PET-OMat-S (machine-learned potential) run on inverse Heusler Mn2CoGa in F-43m, indium atom occupying a manganese lattice site (next to 4 Co and 4 Mn), 1-in-16 replacement finished: substitution energy = 1.62 eV
GGA-PBEsol run on ordered InAs0.75Sb0.25 in Pmm2, tin atom occupying an arsenic lattice site (site 2 of 2), 1-in-12 replacement finished: calculated gap between filled and empty levels = 0.000 eV
r²SCAN run on yttrium nickel zinc arsenide (Y2Ni4ZnAs3) in P-4m2, neutral missing nickel atom (site 1 of 3), simulation box of 30 atoms finished: density of states within about 0.4 eV of the Fermi level = 0.507 states/eV per atom
SevenNet-0 (machine-learned potential) run on lanthanum rhodium phosphide (LaRhP) in I41md, chlorine atom occupying a phosphorus lattice site, 1-in-10 replacement finished: substitution energy = 0.90 eV
HSE run on Ir-Co-Pt compound IrCo2Pt in R-3m finished: calculated band gap = 0.00 eV
WC run on Pu-Ru compound PuRu in Pm-3m (remark: doubtful) finished: density of states within about 0.2 eV of the Fermi level = 2.450 states/eV per atom, mean Fermi velocity = 1.682 10⁵ m/s, spin polarisation near the Fermi level = 78.50 %, largest spin moment on one atom = 4.365 μB
HSE run on Ti-In compound Ti8In in I4/mmm, (001) surface, 5.9 Å slab finished: work function = 3.73 eV
r2SCAN+rVV10 run on ScRh6As4 in P-6m2, Sb substituting for As (9-fold site), 1 in 12 finished: density of states within about 0.4 eV of the Fermi level = 0.506 states/eV per atom
HSE12 run on Ca-Pd-In compound CaPd2In7 in I4/mmm, (100) surface, 4.6 Å slab finished: density of states within about 0.2 eV of the Fermi level = 0.535 states/eV per atom
GGA-PBEsol run on Ir-Co-Pt compound Ir2CoPt in R3m, (11-20) surface, 5.4 Å slab finished: mean distance to the nearest neighbour = 2.462 Å, distance between the film's outermost nuclei = 3.988 Å, shortest distance between two atoms = 2.397 Å
GGA-PBEsol run on beryllium zinc telluride (BeZn2Te3) in P3m1, (11-20) surface, 6.3 Å slab finished: ionization energy = 5.31 eV
GGA-PBEsol run on lanthanum oxide (LaO2) in C2/m, (010) surface, 4.1 Å slab finished: ionization energy = 4.12 eV
GGA-PBEsol run on Nb-Au compound NbAu2 in I4/mmm, (001) surface, 12.1 Å slab finished: calculated band gap = 0.00 eV
r2SCAN+D3(BJ)-ATM run on AgVO3 in P1, Hg substituting for Ag (site 2 of 4), 1 in 8 finished: net spin moment of the cell = 1 μB, largest spin moment on one atom = 0.210 μB
TM run on Sc-Ir-Al compound ScIrAl2 in Cmcm, (001) surface, 3.5 Å slab finished: work function = 3.62 eV
HISS run on 3R-ScCuO2 (11-20) surface, 6.4 Å slab finished: ionization energy = 5.54 eV